When a neutral vacancy on the Si sublattice (site 1 of 2) in magnesium silicide in P-62m (54-atom host supercell, Mg-rich regime) is calculated with PET-MAD-S 1.6 (machine-learned potential), the formation energy E_f is 1.33 eV.
We ran MACE-MPA-0 (machine-learned potential) on a neutral vacancy on the Be sublattice (12-fold site) in Be-Nb compound Be12Nb in I4/mmm (52-atom host supercell, Nb-rich regime) and found that its formation energy E_f is 1.44 eV.
When a neutral vacancy on the Ti sublattice in Ti3VTe8 (titanium vanadium telluride) in R-3m (supercell size: 24 atoms, reference: pure elements) is calculated with rVV10, the formation energy E_f is 3.08 eV.
When a neutral Ga antisite on the Ti site (site 2 of 3) in Ti-V-Ga compound Ti5VGa6 in Immm (supercell size: 36 atoms, reference: pure elements) is calculated with hybrid DFT (HSE06) (remark: doubtful: it includes the strain energy of another functional's geometry), the formation energy E_f is 1.11 eV.